DFT results

WC predicts that MAX-phase V2CGe (+2.25% shear, axes [1-100] and [11-20]) has a density of states within about 0.2 eV of the Fermi level of 0.642 states/eV per atom.